crystal; case; functional; remark; lowest segregation energy, referenced to a substitutional site in bulk RhAl (negative values favour segregation) [eV]
Sn→Rh substitution (Sn in place of Rh) at the Σ3 (111)[1-10] symmetric tilt GB in CsCl-structure RhAl; one impurity atom per 0.61 nm²; PBEsol; "not checked against measurements; the solute relaxes over 1 Å off that site"; -2.45